Calculated properties

DFT (LDA) predicts that a neutral S vacancy (site 3 of 3) in Sn4S3Se4Te (Pm) (24-atom cell, from the pure elements) has a formation energy of 1.75 eV.